DFT results

compound, symmetry, system, method, remark, result
tetragonal Ca4Bi2Sb, I-42d, "cadmium-for-bismuth substitution, 1 of 8 replaced", r²SCAN+D3(BJ), -, substitutional energy 0.7 eV
LaPdGeP, P4/nmm, "(100) surface, 10.4 Å film", PBEsol, -, surface energy per unit area 1.3 J m⁻²
orthorhombic aluminum orthoniobate, P21212, "(010)-oriented surface, thickness t = 7.4 Å", r2SCAN, -, E_vac − E_VBM 6.7 eV
orthorhombic BeSiAs2, Pmn21, -, rSCAN, -, effective mass of electrons 0.33 mₑ
2H-tungsten(IV) telluride, P63/mmc, "sodium-for-tungsten substitution, 1 of 8 replaced", rVV10, -, substitutional energy 1.1 eV
Ni5GaSe8, I-4m2, "neutral Ni interstitial, 28-atom cell, from the pure elements", vdW-DF-cx, doubtful: it includes the strain energy of another functional's geometry, defect formation energy 0.4 eV
Sr2CdSb2, Cmc21, "(110) surface, 9.1 Å film", PBEsol, -, surface energy per unit area 0.8 J m⁻²
Nb2CSTe, P3m1, "sheet, 3 layers", r²SCAN+D3(BJ), -, cleavage energy E_cl 0.6 J m⁻²
InSbSe3, -, "neutral antimony antisite on the indium site in a sheet, supercell size: 35 atoms", TM, doubtful, EA 4.4 eV
VPt3Zn2, P4/mmm, -, PBEsol, -, lowest q = 0 optical phonon frequency ν_opt (minus sign if imaginary) 56.87 cm^-1
tetragonal UFe4Sn2, P42/mnm, "(100)-oriented surface, thickness t = 10.6 Å", LDA, -, density of states within about 0.2 eV of the Fermi energy 1.048 states/eV per atom; spin polarization near the Fermi level -15.08 %; largest single-site spin moment (m_max) 2.374 μ_B
orthorhombic LaFe2AsN, Cmcm, -, PBEsol+DMFT, -, largest screened d-shell local moment in the paramagnetic phase 0.592 μ_B; maximum short-time (τ = 0) d-shell moment 1.942 μ_B; quasiparticle mass renormalisation 1.737